Simulation summary

Calculations on V2CSn MAX phase with r2SCAN+D3(BJ)-ATM+SOC yield a density of states within about 0.2 eV of the Fermi level of 0.672 states/eV per atom.
Calculations on Ce at the La position in LaIrH6 (R-3m) (1 in 4) with DFT (PBEsol) yield a lattice constant a of 4.604 Å, a lattice constant c of 11.59 Å, a mean distance from the doped site to its 12 nearest neighbours of 2.509 Å and a change in volume per atom of -0.933 %.
With WC, we obtain for Cd2Hg2SiGeSe8 (C2) a hole mass (harmonic mean over directions) of 0.201 m_e and an energy of mixing from CdHgGeSe4 and CdHgSiSe4 in the I-4 structure of 0.671 meV/atom.
Calculations on neutral N on the Cr site in Cr2RhN (P-6m2) (36-atom cell) with DFT (PBEsol) yield a density of states within about 0.4 eV of the Fermi level of 0.866 states/eV per atom.
With r2SCAN+SOC, we obtain for the neutral Pd vacancy (6-fold site) in Ca2Pd3Sb2 (C2/m) (28-atom cell, from the pure elements) (remark: doubtful: it includes the strain energy of another functional's geometry) a defect formation energy of 1.17 eV.
With MACE-MPA-0 (machine-learned potential), we obtain for SrTaNO2 (Ima2) an energy of formation of -2.53 eV per atom.
With r2SCAN meta-GGA, we obtain for the (101) surface of Sc3Ir2Zn (P4/mmm) (9.1 Å film) a surface energy of 2.16 J/m².
Calculations on Hf at the Zr position in K2SnZrSe4 (P2/m) (1 in 4) with r2SCAN+rVV10 (remark: doubtful: it includes the strain energy of another functional's geometry) yield a substitution energy of 0.19 eV.
With optPBE-vdW, we obtain for Pt9AgCu2 (P4/mmm) a density of states within about 0.4 eV of the Fermi level of 0.853 states/eV per atom.
With HSEsol, we obtain for the (100) surface of MgZn4Se5 (I-4) (4.5 Å film) an ionization potential of 6.57 eV.
Calculations on Hf5AlPb2 (I4/mcm) with optPBE-vdW yield a density of states within about 0.4 eV of the Fermi level of 0.837 states/eV per atom.
Calculations on Cr2CoGe (F-43m) with r2SCAN meta-GGA (remark: doubtful) yield an elastic constant C11 of 174.3 GPa, an elastic constant C12 of 180.7 GPa and an elastic constant C44 of 98.31 GPa.
With DFT (PBEsol), we obtain for a (11-20) film of HgZnS2 (about 8 Å thick (on the ordered crystal's own axes), with Se for the outermost S) a mean distance to the nearest neighbour of 2.350 Å, a height between the outermost atoms of 7.047 Å and a distance from a replaced site to the nearest atom of the rest of the film of 2.387 Å.
Calculations on the (11-20) surface of BaCa2Mg2In2 (R-3m) (7.6 Å film) with HSE06 hybrid DFT yield a density of states within about 0.2 eV of the Fermi level of 0.714 states/eV per atom.
Calculations on the (010) surface of V5Ru6Zn (Cmmm) (18.9 Å film) with HSE06 hybrid DFT yield a work function of 4.97 eV.
With mBEEF, we obtain for YRuSn3 (I4mm) a volume of 23.9 Å³ per atom.